Calculated properties

Crystal, Symmetry, System, Method, Remark, Work function φ [eV], experiment
Pd4Ag3, -, "(101) film, about 8 Å thick ({771} on the underlying cubic axes), with Zn for the outermost Ag", hybrid DFT (HSE06), -, 4.5, -
MnS2 (manganese disulfide), -, "Fe-on-Mn substitution (Fe_{Mn}) in a sheet, 8.33% Fe doping", DFT (r2SCAN), -, 6.0, -
La2NiGa6, Fm-3m, "(110) surface, 9.4 Å film", DFT (LDA), -, 4.1, -
LiZrRhPb (110) surface, F-43m, 11.5 Å slab, rMS-RPBEl, -, 3.0, -
Mg2Au3Bi, P4/mmm, "(101) surface, 12.7 Å film", hybrid DFT (HSE06), -, 3.8, -
B1 indium arsenide (001) surface, -, 11.3 Å slab, DFT (r2SCAN), -, 4.7, "InAs (zincblende, F-43m): work function = 4.55 eV"
La2AgSn2, -, "(100)-oriented film, roughly 8 angstroms thick, using the ordered phase's crystallographic axes, outermost lanthanum atoms replaced by yttrium", v2-sregTM, -, 3.3, -
Co2V2O7, C2/m, "(110) surface, 9.8 Å film", DFT (PBEsol), -, 5.6, -
Sc3Ru2Pt (110) surface, P4/mmm, 9.1 Å slab, HSEsol, -, 4.1, -
SrPtAgGa2 (100) surface, P4/nmm, 8.8 Å slab, r2SCAN+SOC, -, 3.7, -
Hf2NbVN4 (010) surface, Cm, 7.8 Å slab, r2SCAN+D3(BJ), -, 3.5, -
MgZr2Ti (110) surface, P4/mmm, 6.4 Å slab, HISS, -, 3.7, -
Tl2HgSiSe4 (001) surface, I-42m, 13.4 Å slab, SG4, -, 5.3, -
Ir4Rh (110) surface, I4/m, 4.3 Å slab, optB88-vdW, -, 5.3, -
Ti2Ir, I4/mmm, "(100) surface, 7.6 Å film", DFT (LDA), -, 3.3, -
YMn2GeSi, -, "(100)-oriented film, film thickness ~8 Å", DFT (PBEsol), -, 4.2, -
cubic barium disilicide (001) surface, -, 15.0 Å slab, TASK, doubtful, 2.7, -
Ti2RhC (11-20) surface, R-3m, 5.9 Å slab, r2SCAN+SOC, -, 3.5, -
Mg3Y3Zn2Al (10-10) surface, P-62m, 19.7 Å slab, r2SCAN+SOC, -, 3.2, -
CoNiCu2 (11-20) surface, R3m, 3.7 Å slab, HISS, doubtful, 4.1, -
YO (yttrium monoxide), R-3m, "(10-10) surface, 10.3 Å slab", DFT (r2SCAN), -, 3.0, -
PtCu4, -, "(001)-oriented film, thickness ~7 Å, Ag replacing the outermost Cu atoms", DFT (r2SCAN), -, 4.8, -
Pt4Ag, -, "(101)-oriented film, approx. thickness: 10 Å, orientation: {531} (parent cubic basis), substitution: Rh for outermost Pt", DFT (PBEsol), -, 4.9, -
Pd2AsTe, P-6m2, "(11-20) surface, 7.9 Å film", DFT (r2SCAN), -, 4.9, -